First-principles data

Within r2SCAN shifted to the HSE06 gap, K2CoAgH6 (space group P-3m1) is found to have a refractive index at 589 nm (across c) of 1.81 and a refractive index at 589 nm (along c) of 2.20.
MgCr2Se4 (space group Fd-3m) was studied in r2SCAN, where its elastic constant (C11) equals 96.4 GPa, its elastic constant (C12) equals 59.2 GPa and its elastic constant (C44) equals 39.2 GPa.
Hf2WB6 (space group P6/mmm) was studied in r2SCAN, where its absorption of a small sphere in water (400 to 700 nm) equals 20 μm²/μm³ and its absorption of a small sphere in water (700 to 1350 nm) equals 4.6 μm²/μm³.
MgRuP (space group P-62m) was studied in r2SCAN, where its states at the Fermi level per eV per atom of its element (Ru 4d) equals 0.49 and its states at the Fermi level per eV per atom of its element (P 3p) equals 0.27.
Within r2SCAN, Ba4Ru3O10 (space group Cmce) is found to have an elastic constant (C11) of 185 GPa, an elastic constant (C12) of 77.0 GPa, an elastic constant (C13) of 68.4 GPa, an elastic constant (C22) of 187 GPa, an elastic constant (C23) of 78.9 GPa and an elastic constant (C33) of 160 GPa.
Li2Ag2Al (space group C2/m) was studied in r2SCAN, where its permittivity at 633 nm (ε1) equals -16 and its permittivity at 633 nm (ε2) equals 7.5.
Sr2Fe4GeP3 (space group Amm2) was studied in r2SCAN, where its net moment equals 0.00 μB per atom.
Within r2SCAN+rVV10, (NH4)2SnP4O13 (space group P-1) is found to have a hole density of states mass of 17 m_e, an effective density of valence states at 300 K of 1.8e+21 per cm³ and a distance to the next valence band of 0.01 eV.